First-principles data

Formula & Space group & Case & Method & Vacancy-induced change in total magnetic moment [μ_B] \\
\hline
Mn3N & P6322 & neutral N vacancy & r²SCAN & 0.24 \\
Ag$_4$Mg$_8$Al$_3$CrTe$_{16}$ & P$\bar{4}$m2, tetragonal & V$_{Mg}^{0}$ & r²SCAN & -1.84 \\
Hf2CN & R-3m & neutral N vacancy & r²SCAN & 0.00 \\
NbO(AsO$_4$) & Pnma, orthorhombic & V$_{O}^{0}$ & r²SCAN & 0.00 \\
Cd$_6$Te$_5$S & P3m1, trigonal & V$_{Cd}^{0}$ & r2SCAN+rVV10 & 0.00 \\
CaAuGa & Pnma & neutral Ga vacancy & r²SCAN & 0.00 \\
CuHf$_2$N$_3$ & R$\bar{3}$m, rhombohedral & V$_{N}^{0}$ & r²SCAN & 0.00 \\
Zr$_3$O$_2$ & R$\bar{3}$c, rhombohedral & V$_{O}^{0}$ & r²SCAN & 0.00 \\
La$_2$AuSi$_2$ & C2/m, monoclinic & V$_{La}^{0}$ & r²SCAN & 1.37 \\
Ba11Bi4Te5 & Cc & neutral Te vacancy & r2SCAN+rVV10 & 0.00 \\
WFeIr$_2$ & Cmcm, orthorhombic & V$_{Fe}^{0}$ & r²SCAN & 2.01 \\
ScAl(BO$_3$)$_2$ & R$\bar{3}$, rhombohedral & V$_{O}^{0}$ & r²SCAN & 0.00 \\